Simulation summary

Q: What does DFT (PBEsol) give for F6Na2Ni (space group Fm-3m)?
A: The formation energy is -2.23 eV per atom.

Q: What does DFT (PBE) give for ordered Sn0.125Ge0.125Si0.75 (space group R3m)?
A: The formation energy is 0.08 eV per atom.

Q: What does DFT-LDA give for GeNiPbTi (space group Pmn2_1) (remark: doubtful: it includes the strain energy of another functional's geometry)?
A: The formation energy is -0.27 eV per atom.

Task: estimate the r2SCAN meta-GGA result for Fe6GaSn (space group P-6m2) (remark: doubtful: it includes the strain energy of another functional's geometry).
Answer: formation energy 0.04 eV per atom

Q: What does PBE+D3(BJ) give for 1T-HfSe2 (space group P-3m1)?
A: The formation energy is -1.34 eV per atom.

Task: estimate the PBE+rVV10L result for Cd5HgS3Se3 (space group P3m1) (remark: doubtful: it includes the strain energy of another functional's geometry).
Answer: formation energy -0.52 eV per atom

Task: estimate the DFT (PBEsol) result for Ag3Pt3SbSn (space group Pmm2).
Answer: formation energy -0.09 eV per atom

Task: estimate the SevenNet-l3i5 (machine-learned potential) result for CaO3Os (space group I4/mcm).
Answer: formation energy -1.69 eV per atom